Calculated properties

Q: What does r2SCAN on r2SCAN+rVV10 geometries give for a free-standing (-111) film of 6 cation layers cut from monoclinic (P21/c) ZrO2 (bare, doped with 1 Ca for Zr and 1 O vacancy per 44 Å² cell, dopants in the outermost cation layer) (remark: not checked against measurements)?
A: The solution energy (taking up rock-salt CaO and giving off monoclinic ZrO2) is -0.563 eV per Ca and the change on doping in the vacuum-level step (face near the dopants minus far face) is -0.84 eV.